{"compound": "MnSi2", "space_group": "I4/mmm, #139", "method": "r²SCAN", "DOS near EF (about ±0.2 eV) [states/eV per atom]": 0.208, "Fermi-surface average of vF [10⁵ m/s]": 4.845, "spin polarization around the Fermi energy [%]": 84.53, "Voigt–Reuss–Hill shear modulus [GPa]": 141.2, "Young's modulus (Voigt–Reuss–Hill average) [GPa]": 344.2, "elastic modulus C11 [GPa]": 295.1}
{"compound": "Nb", "space_group": "P63/mmc", "system": "(10-10) surface, 4.7 Å film", "method": "PBEsol", "DOS near EF (about ±0.2 eV) [states/eV per atom]": 1.706}